DFT results

UMn2Ge2 (I4/mmm), +3.6% biaxial strain in the (001) plane, other dimensions held; HISS; DOS within ~0.2 eV of EF 0.259 states/eV per atom; spin polarization ratio near the Fermi energy -4.21 %; largest on-site spin moment 4.293 μB